First-principles data

| Formula | Symmetry | Case | Theory | Remark | Electron work function [eV] |
|---|---|---|---|---|---|
| MnGa2S4 | R3m | sheet, 2 layers | rev-vdW-DF2 | doubtful | 5.77 |